According to LDA on r²SCAN+rVV10 geometries, FE Hf0.5Zr0.5O2(111) (Pca2_1) between (111)-oriented rhodium plates with no voltage across them (6 cation planes thick, ordered alloy, fcc Rh strained to fit the film, abrupt single-domain model, polarization counted from cubic fluorite, with 1/2 O removed and 1/2 N added for each outermost cation at its top interface, polarized away from the top interface) (remark: not checked against measurements; includes any change in the interface's reconstruction) has an energy change from the stoichiometric interface (relative to O2 and N2 at 0 K, uncorrected) of 2.26 eV per O replaced. According to PBEsol on r²SCAN+rVV10 geometries, a Pca2_1 Hf0.5Zr0.5O2(001) ferroelectric capacitor with Si-terminated CoSi2(001) electrodes under short-circuit boundary conditions (8 cation planes thick, ordered alloy, fluorite-type CoSi2 strained to fit the film, abrupt single-domain model, polarization counted from cubic fluorite, with 1/2 O removed and 1/2 N added for each outermost cation at its top interface, polarized away from the top interface) (remark: not checked against measurements; the electrode is strained by up to 5.1%; includes any change in the interface's reconstruction) has an energy change from the stoichiometric interface (relative to O2 and N2 at 0 K, uncorrected) of 2.97 eV per O replaced.